First-principles data

Calculations on the second transition state in the aqueous cleavage of the Ge-N bond of GeF3-NHGe(OH)3 (a cluster model of the oxidised surface of a nitride of Ge) by acid hydrolysis with H3O⁺ (3 further explicit waters, etchant at 1 mol/L, associative path; at this point: H transfer) with B3LYP-D4/C-PCM yield a Ge-N bond distance (bond to the leaving group) of 1.884 Å and a magnitude of the imaginary vibrational frequency of 764 cm-1.
Calculations on the first transition state in the aqueous cleavage of the Ge-N bond of GeF3-NH2 (a cluster model of the oxidised surface of a nitride of Ge) by H3PO4 (3 further explicit waters, etchant at 1 mol/L, associative path; at this point: Ge-O forms and H transfer) with B3LYP-D4/C-PCM yield a Ge-N bond distance (bond to the leaving group) of 1.806 Å, a magnitude of the imaginary vibrational frequency of 39 cm-1, a length of the forming Ge–O bond of 3.372 Å and an attack angle relative to the bond to the leaving group of 71 °.
With B3LYP-D4/C-PCM, we obtain for the third intermediate in the aqueous cleavage of the Ge-N bond of GeF3-NHGe(OH)3 (a cluster model of the oxidised surface of a nitride of Ge) by H2O2 (keeping its O-O bond) (3 further explicit waters, etchant at 1 mol/L, associative path; at this point: adduct) a Ge-N bond distance (bond to the leaving group) of 1.938 Å, a d(Ge–O) of the new bond of 1.782 Å and an angle between the newly formed bond and the leaving-group bond of 123 °.